Compound & Symmetry & Case & Theory & Calculated electronic band gap [eV] \\
\hline
SrSiO3 & Pm-3m & -1.5% biaxial strain in the (001) plane, other dimensions held & PBEsol & 3.28 \\